DFT results

DFT (r2SCAN) run on tetragonal Al2Pt2Co2MnTi [P-4m2, #115] finished: bulk modulus = 181 GPa
r2SCAN+rVV10 run on tetragonal TlKBr2 [P4/mmm, #123] finished: bulk modulus = 20 GPa
DFT (r2SCAN) run on orthorhombic PrC6N9 [Cmcm, #63] finished: bulk modulus = 32 GPa
r2SCAN+rVV10 run on monoclinic IrSnS4 [P2/m, #10] finished: bulk modulus = 55 GPa
r2SCAN+rVV10 run on monoclinic C10H8Cl2Cu2N2 [P2_1/c, #14] finished: bulk modulus = 19 GPa
DFT (r2SCAN) run on tetragonal ZnMg6CaO8 [P4/mmm, #123] finished: bulk modulus = 159 GPa
DFT (r2SCAN) run on monoclinic ZnCaP2O7 [P2_1/c, #14] finished: bulk modulus = 76 GPa
DFT (r2SCAN) run on tetragonal Al4Au3PdBa2 [P-4m2, #115] finished: bulk modulus = 70 GPa
r2SCAN+rVV10 run on monoclinic N2TeSe2 [C2/m, #12] finished: bulk modulus = 14 GPa
DFT (r2SCAN) run on tetragonal Pd6ZrY [P4/mmm, #123] finished: bulk modulus = 159 GPa
r2SCAN+rVV10 run on rhombohedral Ag8LaTe6 [R-3, #148] finished: bulk modulus = 33 GPa
DFT (r2SCAN) run on tetragonal Ag2YGe2 [I4/mmm, #139] finished: bulk modulus = 93 GPa
DFT (r2SCAN) run on rhombohedral Al6PtLa2Ge4 [R-3m, #166] finished: bulk modulus = 84 GPa
r2SCAN+U run on Na2CuCrF7 [Pnma] finished: bulk modulus = 52 GPa
DFT (r2SCAN) run on monoclinic Ga2Pd4Ca3 [C2/m, #12] finished: bulk modulus = 71 GPa
DFT (r2SCAN) run on tetragonal Co9Ge4B2 [I-42m, #121] finished: bulk modulus = 207 GPa